Computed values

According to r²SCAN with HSE06 band edges, the point defect Hᵢ in wurtzite-stannite copper cadmium germanium sulfide (No. 31) has an ε(+/-) − Ev of 1.14 eV and an Ec − ε(+/-) of 0.53 eV.
At the r²SCAN+rVV10 with HSE06 band edges level, the point defect La_Ba in orthorhombic BaTb₂S₄ (No. 62) (remark: 4f levels left out) shows an ε(+/0) − Ev of 2.55 eV and an Ec − ε(+/0) of 0.03 eV.
At the DD-RSH-CAM level, the point defect N_O in orthorhombic BaZnTe₂O₇ (No. 40) (crystallographic site 4b, atomic coordinates (0.25, 0.48, 0.97)) shows an ε(2+/+) − Ev of 1.78 eV, an Ec − ε(2+/+) of 3.41 eV, an ε(+/0) − Ev of 2.31 eV, an Ec − ε(+/0) of 2.88 eV, an ε(0/-) − Ev of 2.87 eV and an Ec − ε(0/-) of 2.32 eV.
At the r²SCAN with HSE06 band edges level, the point defect Mg_Sc in 3R-AgScO₂ shows an ε(0/-) − Ev of 0.07 eV and an Ec − ε(0/-) of 3.44 eV.
According to hybrid DFT (HSE06), the point defect Mgᵢ in orthorhombic Ca₂MgAs₂ (No. 36) (remark: further charges may be stable) has an ε(2+/+) − Ev of 1.81 eV, an Ec − ε(2+/+) of 0.09 eV, an ε(+/0) − Ev of 1.87 eV and an Ec − ε(+/0) of 0.02 eV.
According to DD-RSH-CAM, the point defect Va_O in monoclinic strontium metavanadate (No. 12) (Wyckoff position 4i (0.02, 0, 0.68)) (remark: further charges may be stable; The perfect crystal gains by a distortion that a defect or a carrier set off in another calculation, so it is probably unstable at 0 K, and these numbers are for the undistorted form) has an ε(2+/+) − Ev of 1.90 eV, an Ec − ε(2+/+) of 3.40 eV, an ε(+/0) − Ev of 5.18 eV and an Ec − ε(+/0) of 0.13 eV.
According to r²SCAN with HSE06 band edges, the point defect N_Sb in cubic DyPtSb (No. 216) (remark: 4f levels left out) has an ε(0/-) − Ev of 0.20 eV and an Ec − ε(0/-) of 0.58 eV.
At the hybrid DFT (HSE06) level, the point defect Sn_Bi in trigonal BaBiSbO₆ (No. 163) (remark: further charges may be stable) shows an ε(0/-) − Ev of 1.24 eV and an Ec − ε(0/-) of 2.12 eV.
At the hybrid DFT (HSE06) level, the point defect Na_Sr in rock-salt strontium monotelluride (remark: further charges may be stable) shows an ε(0/-) − Ev of 0.08 eV and an Ec − ε(0/-) of 2.37 eV.
According to hybrid DFT (HSE06), O vacancy in Pb(OH)I (Pnma) has an ε(2+/0) − Ev of 1.33 eV, an Ec − ε(2+/0) of 2.36 eV, an ε(0/2-) − Ev of 3.33 eV and an Ec − ε(0/2-) of 0.35 eV.
At the hybrid DFT (HSE06) level, the point defect N_Ge in inverse perovskite Sr₃GeO (No. 62) shows an ε(+/0) − Ev of 0.40 eV, an Ec − ε(+/0) of 0.33 eV, an ε(0/-) − Ev of 0.72 eV and an Ec − ε(0/-) of 0.01 eV.
According to DD-RSH-CAM, the point defect Nb_Zr in rhombohedral barium zirconium oxide (No. 167) has an ε(+/0) − Ev of 4.46 eV, an Ec − ε(+/0) of 1.37 eV, an ε(0/-) − Ev of 5.03 eV, an Ec − ε(0/-) of 0.80 eV, an ε(-/2-) − Ev of 5.50 eV and an Ec − ε(-/2-) of 0.33 eV.
At the hybrid DFT (HSE06) level, the point defect Laᵢ in tetragonal lanthanum oxide fluoride shows an ε(3+/2+) − Ev of 3.55 eV and an Ec − ε(3+/2+) of 2.81 eV.
According to r²SCAN with HSE06 band edges, the point defect N_S in monoclinic Zn₂TeS (No. 8) (site 2a: 0.18 0 0.05) has an ε(0/-) − Ev of 0.05 eV and an Ec − ε(0/-) of 2.06 eV.
According to DD-RSH-CAM, the point defect Vac_S in tetragonal Zn₃P₂S₈ (No. 118) (Wyckoff position 8i (0.03, 0.24, 0.37)) (remark: further charges may be stable) has an ε(2+/+) − Ev of 0.71 eV, an Ec − ε(2+/+) of 3.35 eV, an ε(+/0) − Ev of 1.03 eV and an Ec − ε(+/0) of 3.03 eV.
According to r²SCAN with HSE06 band edges, S vacancy in 6H-ZnS (P63mc) (site 2b at 1/3 2/3 0.29) has an ε(2+/0) − Ev of 1.62 eV, an Ec − ε(2+/0) of 1.77 eV, an ε(0/-) − Ev of 2.96 eV, an Ec − ε(0/-) of 0.43 eV, an ε(-/2-) − Ev of 3.00 eV and an Ec − ε(-/2-) of 0.39 eV.